HgMgC4N4S4 (I-4) by r2SCAN+SOC -> volume 20.4 Å³ per atom